Crystal, System, Functional, Remark, Result
amorphous In-Ga-Zn-O (In:Ga:Zn = 5:1:3), metal atom (of those within 4 Å) whose 1s level changes most at interstitial H (charge +1), LAK on r2SCAN geometries, such values missed their lab check; a learned potential made the glass; some sites aren't minima in HSE06; some sites include a lasting rearrangement of the glass, size of the quadrupole coupling C_Q of ⁶⁷Zn (mean over 6 sites where that is Zn) 26.3 MHz; size of the quadrupole coupling C_Q of ⁶⁷Zn (lowest of 6 sites where that is Zn) 17.4 MHz; size of the quadrupole coupling C_Q of ⁶⁷Zn (highest of 6 sites where that is Zn) 47.0 MHz; scatter (1σ) of the size of the quadrupole coupling C_Q of ⁶⁷Zn (over 6 sites where that is Zn) 12.9 MHz
low-density amorphous InGaZnO4 (4.75 g/cm³), nearest metal to an H on metal at an O vacancy holding one H (charge +1), LAK on r2SCAN geometries, such values missed their lab check; a learned potential made the glass, size of the quadrupole coupling C_Q of ⁶⁷Zn (mean over 4 sites where that is Zn) 24.3 MHz; size of the quadrupole coupling C_Q of ⁶⁷Zn (lowest of 4 sites where that is Zn) 19.4 MHz; size of the quadrupole coupling C_Q of ⁶⁷Zn (highest of 4 sites where that is Zn) 31.3 MHz; scatter (1σ) of the size of the quadrupole coupling C_Q of ⁶⁷Zn (over 4 sites where that is Zn) 5.4 MHz